1. CuInMg (#216): PBEsol second-order elastic constant C44 24.89 GPa, direction-averaged Drude plasma frequency 8.021 eV, orientationally averaged ρλ figure of merit 8.683 10⁻¹⁶ Ω m², Poisson's ratio (Hill) 0.317, longitudinal wave speed cL in a polycrystal 4.203 km/s, speed of sound (shear waves, polycrystal) 2.176 km/s